Si–Ge bond cleavage in SiH₂(GeH₃)-GeH₃ (SiGe cluster model) by OH⁻ and N(CH₃)₄⁺ in aqueous solution, extra explicit H2O: 3, etchant: 1 mol/L, preassociated, mechanism: associative / LC-ωPBE-D3(BJ)/SMD//B3LYP-D4 (remark: this method missed its lab check; a structure keeps a stray imaginary mode; the vibrations don't confirm a saddle; ωB97M-V's barriers for Ge and SiGe are far above those from measured etch rates) / Gibbs free energy barrier at 25 °C (largest rise from the reactants or any preceding minimum): 51.8 kJ mol⁻¹ / base-10 logarithm of the per-bond Eyring rate in s⁻¹ at 25 °C and a pre-associated etchant concentration of 1 mol L⁻¹: 3.7
the aqueous cleavage of the In-O bond of In(OH)2(H2O)-OZn(OH)(H2O)2 (a cluster model of an oxide of In, Ga, Zn or Sn, such as IGZO or ITO) by HCl, 3 further explicit waters, etchant at 1 mol/L, its parts already together, a path on which the metal first binds the new group / r²SCAN-D4/SMD//B3LYP-D4 (remark: this method missed its lab check; the metal has fewer neighbors than in many solids, so may react far more easily than its film; the metal may hold too few waters; ωB97M-V's barriers on metals are below measured ones; forms with a further bridge, which can be much lower, were left out) / Gibbs free energy barrier at 25 °C (largest rise from the reactants or any preceding minimum): 33.5 kJ mol⁻¹ / base-10 logarithm of the per-bond Eyring rate in s⁻¹ at 25 °C and a pre-associated etchant concentration of 1 mol L⁻¹: 6.9
Ga-As bond breaking by HF₂⁻(aq) in GaAs modeled as a Ga(OH)₂(H₂O)-AsH₂ cluster, 3 extra explicit H2O, [etchant] = 1 M, incoming ligand coordinates to the metal first / ωB97M-V/C-PCM//B3LYP-D4 (remark: this method missed its lab check; the metal has fewer neighbors than in many solids, so may react far more easily than its film; the metal may hold too few waters; ωB97M-V's barriers on metals are below measured ones) / Gibbs free energy barrier at 25 °C (largest rise from the reactants or any preceding minimum, including off-path minima): 107.1 kJ mol⁻¹ / lg(k/s⁻¹) per bond from Eyring theory at 25 °C and c(etchant) = 1 mol/L: -6.0
aqueous cleavage of the Hf-O bond of Hf(OH)3-OTi(OH)3 (a cluster model of doped or mixed HfO2) by H3PO4, 3 extra explicit H2O, [etchant] = 1 M, incoming ligand coordinates to the metal first / r²SCAN-D4/SMD//B3LYP-D4 (remark: this method missed its lab check; the metal has fewer neighbors than in many solids, so may react far more easily than its film; the metal may hold too few waters; ωB97M-V's barriers on metals are below measured ones; forms with a further bridge, which can be much lower, were left out) / Gibbs free energy barrier at 25 °C (largest rise from the reactants or any preceding minimum): 76.2 kJ mol⁻¹ / lg(k/s⁻¹) per bond from Eyring theory at 25 °C and c(etchant) = 1 mol/L: -0.6
Si–N bond-breaking reaction between H₃PO₄ and Si(NH₂)₂-NH in the Si3N4 model ring Si(NH₂)₂NH(SiH₂NH) under aqueous conditions, 1 M etchant, 3 more waters treated explicitly, direct channel with no intermediate adduct, distinct from the lowest-lying path found / ωB97M-V/C-PCM//B3LYP-D4 (remark: this method missed its lab check; rough, as a constrained structure stands in for a saddle; ωB97M-V's Si-N barriers are far below those from measured etch rates) / Gibbs free energy barrier at 25 °C (largest rise from the reactants or any preceding minimum): 22.4 kJ mol⁻¹
Si-N bond breaking by H2O (NH₃-assisted, aqueous, Si3N4 cluster model SiF₃-N(SiH₃)₂), 3 added explicit waters, c(etchant) = 1 mol/L, associative path instead of the lowest path located / PBE0-D3(BJ)/SMD//B3LYP-D4 (remark: this method missed its lab check; ωB97M-V's Si-N barriers are far below those from measured etch rates) / Gibbs free energy barrier at 25 °C (largest rise from the reactants or any preceding minimum): 50.1 kJ mol⁻¹
OH⁻-induced Si–N bond scission at the Si(OH)₂-NH unit of the silicon nitride model ring Si(OH)₂NH(SiH₂NH) in water, 1 M etchant, 3 more waters treated explicitly, direct channel with no intermediate adduct, distinct from the lowest-lying path found / ωB97M-V/C-PCM//B3LYP-D4 (remark: this method missed its lab check; ωB97M-V's Si-N barriers are far below those from measured etch rates) / Gibbs free energy barrier at 25 °C (largest rise from the reactants or any preceding minimum): 56.7 kJ mol⁻¹
oxidation of the Ga–P bond in the GaP cluster model Ga(OH)₂(H₂O)-PH₂ by HO₂⁻ in water, with 3 extra water molecules treated explicitly, 1 mol L⁻¹ etchant, oxidation via a multistep mechanism / LC-ωPBE-D3(BJ)/SMD//B3LYP-D4 (remark: this method missed its lab check; B3LYP-D4 and ωB97M-V disagree, so the saddle may be misplaced; the metal has fewer neighbors than in many solids, so may react far more easily than its film; the metal may hold too few waters; ωB97M-V's barriers on metals are below measured ones) / Gibbs free energy barrier at 25 °C (largest rise from the reactants or any preceding minimum): 124.2 kJ mol⁻¹ / lg(k/s⁻¹) per bond from Eyring theory at 25 °C and c(etchant) = 1 mol/L: -9.0
reaction of the F⁻ anion with Sn(OH)₃–OSn(OH)₃ (model compound for SnO₂) that cleaves the Sn–O linkage in water, 6 extra explicit H2O, [etchant] = 1 M, incoming ligand coordinates to the metal first / ωB97M-V/SMD//B3LYP-D4 (remark: this method missed its lab check; rough, as its top isn't a saddle; a lower path may exist; the metal has fewer neighbors than in many solids, so may react far more easily than its film; the metal may hold too few waters; ωB97M-V's barriers on metals are below measured ones; forms with a further bridge, which can be much lower, were left out) / Gibbs free energy barrier at 25 °C (largest rise from the reactants or any preceding minimum): 84.6 kJ mol⁻¹ / lg(k/s⁻¹) per bond from Eyring theory at 25 °C and c(etchant) = 1 mol/L: -2.0
aqueous-phase Si–Si bond scission in the SiH(SiH₃)(OH)-SiH₃ cluster model of Si through acid hydrolysis by H₃O⁺, 1 M etchant, 3 more waters treated explicitly, direct channel with no intermediate adduct, distinct from the lowest-lying path found / LC-ωPBE-D3(BJ)/SMD//B3LYP-D4 (remark: this method missed its lab check; probably too high, as the hydronium must stay beside the bond) / Gibbs free energy barrier at 25 °C (largest rise from the reactants or any preceding minimum): 169.2 kJ mol⁻¹
Si-Si bond cleavage in Si(OH)₃-SiH₃ (a cluster model of silicon) by OH⁻ in aqueous solution, 1 further explicit water, etchant at 1 mol/L, associative path / PBE0-D3(BJ)/SMD//B3LYP-D4 (remark: this method missed its lab check; with so few waters the separated reactants lie too high, so the etchant seems too reactive) / Gibbs free energy barrier at 25 °C (largest rise from the reactants or any preceding minimum): 51.0 kJ mol⁻¹ / lg(k/s⁻¹) per bond from Eyring theory at 25 °C and c(etchant) = 1 mol/L: 3.9
aqueous cleavage of the Si-N bond of Si(NH2)3-NHSiH3 (a cluster model of silicon nitride) by water (helped by acetic acid), extra explicit waters: 3, etchant: 1 M, mechanism: associative / r²SCAN-D4/SMD//B3LYP-D4 (remark: this method missed its lab check; ωB97M-V's Si-N barriers are far below those from measured etch rates) / Gibbs free energy barrier at 25 °C (largest rise from the reactants or any preceding minimum): 25.6 kJ mol⁻¹ / lg(k/s⁻¹) per bond from Eyring theory at 25 °C and c(etchant) = 1 mol/L: 8.3
wet-etch step in which aqueous H₂O₂ breaks the Ti-O bond of the TiO₂ cluster model Ti(OH)₂F-OTi(OH)₃ while keeping its own O-O bond, 3 extra explicit H2O, [etchant] = 1 M, incoming ligand coordinates to the metal first / ωB97M-V/C-PCM//B3LYP-D4 (remark: this method missed its lab check; the metal has fewer neighbors than in many solids, so may react far more easily than its film; the metal may hold too few waters; ωB97M-V's barriers on metals are below measured ones; forms with a further bridge, which can be much lower, were left out) / Gibbs free energy barrier at 25 °C (largest rise from the reactants or any preceding minimum): 55.1 kJ mol⁻¹ / lg(k/s⁻¹) per bond from Eyring theory at 25 °C and c(etchant) = 1 mol/L: 3.1
Si-O acid hydrolysis of Si(OH)₃-OH by H₃O⁺(aq), extra explicit waters: 3, etchant: 1 M, mechanism: associative / ωB97M-V/SMD//B3LYP-D4 (remark: this method missed its lab check; probably too high, as the hydronium must stay beside the bond) / Gibbs free energy barrier at 25 °C (largest rise from the reactants or any preceding minimum): 67.1 kJ mol⁻¹ / lg(k/s⁻¹) per bond from Eyring theory at 25 °C and c(etchant) = 1 mol/L: 1.0 / common logarithm of the per-bond second-order rate constant k2 in L mol⁻¹ s⁻¹ (Eyring theory, 25 °C, infinite dilution): 1.0
Si-N hydrolysis step in acidic wet etching of SiBN (modeled by the Si(NH₂)₃-NHBH₂ cluster) with aqueous H₃O⁺, extra explicit waters: 3, etchant: 1 M, mechanism: associative / r²SCAN-D4/SMD//B3LYP-D4 (remark: this method missed its lab check; probably overstates the barrier, as another protonated group would leave first; ωB97M-V's Si-N barriers are far below those from measured etch rates) / Gibbs free energy barrier at 25 °C (largest rise from the reactants or any preceding minimum): 107.4 kJ mol⁻¹ / lg(k/s⁻¹) per bond from Eyring theory at 25 °C and c(etchant) = 1 mol/L: -6.0
hydrolytic Si–N scission by the acid H₃O⁺(aq) in a Si(NH₂)₂F-NH₂ cluster representing silicon nitride, 3 added explicit waters, c(etchant) = 1 mol/L, associative path instead of the lowest path located / ωB97M-V/SMD//B3LYP-D4 (remark: this method missed its lab check; ωB97M-V's Si-N barriers are far below those from measured etch rates) / Gibbs free energy barrier at 25 °C (largest rise from the reactants or any preceding minimum): 51.9 kJ mol⁻¹
Si cluster model SiH₂F-SiH₃ undergoing Si-Si oxidation by aqueous peroxyacetic acid, with 3 extra water molecules treated explicitly, 1 mol L⁻¹ etchant, oxidation via a multistep mechanism / LC-ωPBE-D3(BJ)/SMD//B3LYP-D4 (remark: this method missed its lab check) / Gibbs free energy barrier at 25 °C (largest rise from the reactants or any preceding minimum): 93.9 kJ mol⁻¹ / lg(k/s⁻¹) per bond from Eyring theory at 25 °C and c(etchant) = 1 mol/L: -3.7
aqueous Ge–Sn oxidation reaction between H₂O₂ and the Ge(OH)₃–SnH₃ molecular cluster model of GeSn, with 3 extra water molecules treated explicitly, 1 mol L⁻¹ etchant, oxidation via a multistep mechanism / ωB97M-V/SMD//B3LYP-D4 (remark: this method missed its lab check; probably too high, as this functional overestimates saddles with a long O-O bond) / Gibbs free energy barrier at 25 °C (largest rise from the reactants or any preceding minimum): 129.2 kJ mol⁻¹ / lg(k/s⁻¹) per bond from Eyring theory at 25 °C and c(etchant) = 1 mol/L: -9.8 / common logarithm of the per-bond second-order rate constant k2 in L mol⁻¹ s⁻¹ (Eyring theory, 25 °C, infinite dilution): -9.8
the aqueous cleavage of the Ti-O bond of Ti(OH)3-OSi(OH)3 (a cluster model of a silicate of Ti) by F⁻, 3 further explicit waters, etchant at 1 mol/L, a path on which the metal first binds the new group / ωB97M-V/C-PCM//B3LYP-D4 (remark: this method missed its lab check; the metal has fewer neighbors than in many solids, so may react far more easily than its film; the metal may hold too few waters; ωB97M-V's barriers on metals are below measured ones; forms with a further bridge, which can be much lower, were left out) / Gibbs free energy barrier at 25 °C (largest rise from the reactants or any preceding minimum): 44.2 kJ mol⁻¹ / lg(k/s⁻¹) per bond from Eyring theory at 25 °C and c(etchant) = 1 mol/L: 5.0
Si-N bond breaking by HF₂⁻(aq) in SiCN modeled as a Si(CH₃)(NH₂)₂-NHSiH₃ cluster, extra explicit waters: 3, etchant: 1 M, mechanism: associative / LC-ωPBE-D3(BJ)/SMD//B3LYP-D4 (remark: this method missed its lab check; probably overstates the barrier, as another protonated group would leave first; ωB97M-V's Si-N barriers are far below those from measured etch rates) / Gibbs free energy barrier at 25 °C (largest rise from the reactants or any preceding minimum): 74.1 kJ mol⁻¹ / lg(k/s⁻¹) per bond from Eyring theory at 25 °C and c(etchant) = 1 mol/L: -0.2
aqueous-phase Si–Ge bond scission by OH⁻ in the Si(OSiH₃)(GeH₃)₂-GeH₃ model cluster for SiGe under native oxide, extra explicit waters: 3, etchant: 1 M, mechanism: associative / ωB97M-V/C-PCM//B3LYP-D4 (remark: this method missed its lab check; rough, as its top isn't a saddle; ωB97M-V's barriers for Ge and SiGe are far above those from measured etch rates) / Gibbs free energy barrier at 25 °C (largest rise from the reactants or any preceding minimum): 44.8 kJ mol⁻¹ / lg(k/s⁻¹) per bond from Eyring theory at 25 °C and c(etchant) = 1 mol/L: 4.9
oxidation of the Si-Ge bond in the SiGe cluster model SiH₃-GeH₃ by aqueous peracetic acid, extra explicit H2O: 3, etchant: 1 mol/L, mechanism: one-step oxidation / ωB97M-V/C-PCM//B3LYP-D4 (remark: this method missed its lab check; ωB97M-V's barriers for Ge and SiGe are far above those from measured etch rates) / Gibbs free energy barrier at 25 °C (largest rise from the reactants or any preceding minimum): 129.5 kJ mol⁻¹ / lg(k/s⁻¹) per bond from Eyring theory at 25 °C and c(etchant) = 1 mol/L: -9.9
reaction of SiH₃-Cl with aqueous H₃O⁺ that breaks the Si-Cl bond by acid hydrolysis, extra explicit waters: 3, etchant: 1 M, mechanism: associative / ωB97M-V/C-PCM//B3LYP-D4 (remark: this method missed its lab check; probably too high, as the hydronium must stay beside the bond) / Gibbs free energy barrier at 25 °C (largest rise from the reactants or any preceding minimum): 74.3 kJ mol⁻¹ / lg(k/s⁻¹) per bond from Eyring theory at 25 °C and c(etchant) = 1 mol/L: -0.2
HF/H₃O⁺-mediated cleavage of the Ge–N bond in aqueous solution (oxidised germanium nitride surface modelled as a Ge(OH)₃-NH₂ cluster), extra explicit H2O: 3, etchant: 1 mol/L, preassociated, mechanism: associative / LC-ωPBE-D3(BJ)/SMD//B3LYP-D4 (remark: this method missed its lab check) / Gibbs free energy barrier at 25 °C (largest rise from the reactants or any preceding minimum): 58.3 kJ mol⁻¹ / base-10 logarithm of the per-bond Eyring rate in s⁻¹ at 25 °C and a pre-associated etchant concentration of 1 mol L⁻¹: 2.6